Crystal; Symmetry; System; Method; Remark; Electron effective mass [electron masses]
orthorhombic MgCdZn3Se5; Imm2, No. 44; -; DFT (r2SCAN); -; 0.14
SrAlGeH; P3m1; +2% biaxial strain in the (10-10) plane; MS2; -; 0.25
monoclinic Na4GaCl5; C2/m, No. 12; (001) plane strained biaxially by +2%; DFT (PBEsol); -; 0.85
Ag4CuCl5; R3m; -; DFT (PBEsol); doubtful: the gap is so narrow that the bands may be inverted; 0.22
orthorhombic N2O; Pnma, No. 62; at a pressure of 6 GPa; DFT-LDA; doubtful; 3.55
cubic LiNbRhGa; F-43m, No. 216; -; DFT (r2SCAN); -; 0.28
triclinic C23H12F3NO6Se4; P-1, No. 2; -; DFT-LDA; doubtful; 5.83
rhombohedral Sn2Zn5S7; R3m, No. 160; -; hybrid DFT (HSE06); doubtful: the gap is so narrow that the bands may be inverted; 0.88